DFT results

n = 3 Ruddlesden–Popper Sr$_{4}$Ti$_{3}$O$_{10}$, +1.6% biaxial strain in the (110) plane by DFT-PBEsol → volume per atom 12.7 Å3/atom
InGaPAs in R3m, #160, -3% biaxial strain in the (0001) plane by DFT-HSE06 → volume per atom 23.2 Å3/atom